Simulation summary

The reaction AlBr* + F* + SiBr4(g) → AlBr2* + SiFBr3(g) at a top Al atom (originally bonded to 5 F) on α-AlF3(01-12) at its fivefold site (1.92 nm² cell) was studied in r²SCAN+rVV10 (remark: not checked against measurements; a state may be metastable), where its energy change on ligand uptake equals 0.03 eV.

Within rev-vdW-DF2//r²SCAN+rVV10, the reaction ZrCl3* + F* + SiCl4(g) → ZrCl4* + SiFCl3(g) at a top Zr atom (originally bonded to 6 F) on β-ZrF₄ (1̄11) surface (1.80 nm² surface cell) (remark: not checked against measurements; a state may be metastable) is found to have an energy change on ligand uptake of 0.34 eV.

The reaction Zn(NMe2)* + F* + Ga(NMe2)3(g) → Zn(NMe2)2* + GaF(NMe2)2(g) at a top Zn atom (originally bonded to 4 F and 1 O) on fluorinated hexagonal wurtzite (P6_3mc) ZnO(101̄0) with 11.9 F/nm² (1.34 nm² surface cell) was studied in RPBE//r²SCAN+rVV10 (remark: not checked against measurements; the last uptake includes an O atom's return to its site; the surface is metastable, as it has a lower form), where its energy change on ligand uptake equals -0.46 eV.

Within r²SCAN+rVV10, the reaction Al* + F* + Sn(acac)2(g) → Al(acac)* + SnF(acac)(g) at a top Al atom (originally bonded to 3 N and 3 F) on AlN(0001), with three F for every four top Al atoms (1.33 nm² surface cell) (remark: not checked against measurements; the polar slab has an unscreened field) is found to have an energy change on ligand uptake of -2.43 eV.

The reaction Ni(SCH3)* + Cl* + CH3SH(g) → Ni(SCH3)2* + HCl(g) at a top Ni atom (originally bonded to 5 Cl) on NiCl₂(101̄4) slab (1.44 nm² surface cell) was studied in RPBE//r²SCAN+rVV10 (remark: not checked against measurements), where its energy change on ligand uptake equals 0.36 eV.

The reaction Al(NMe2)2* + F* + Ga(NMe2)3(g) → Al(NMe2)3* + GaF(NMe2)2(g) at a top Al atom (originally bonded to 4 F and 2 O) on amorphous-phase AlOF (rebuilt surface structure, A_cell = 1.39 nm²) was studied in r²SCAN+rVV10 (remark: not checked against measurements; a state may be metastable; one site of one small amorphous model), where its energy change on ligand uptake equals 2.38 eV.

Within HSE06-D3(BJ)//r²SCAN+rVV10, the reaction Hf* + F* + C2H6(g) → Hf(C2H5)* + HF(g) at a top Hf atom (originally bonded to 6 F) on amorphous HfF4 (1.39 nm² cell) (remark: not checked against measurements; one site of one small amorphous model) is found to have an energy change on ligand uptake of 2.18 eV.

Within ωB97M-V//r²SCAN+rVV10, the reaction ZrCl* + F* + HCl(g) → ZrCl2* + HF(g) at a top Zr atom (originally bonded to already come out onto the surface, 6.4 Å from its site, and has 6 F) on surface-fluorinated monoclinic ZrO₂(1̄11) (F coverage: 18.0 atoms/nm²) (rebuilt surface structure, A_cell = 1.33 nm²) (remark: not checked against measurements; the surface has many rebuilt forms, and lower ones may exist; the surface is metastable, as it has a lower form) is found to have an energy change on ligand uptake of 0.26 eV.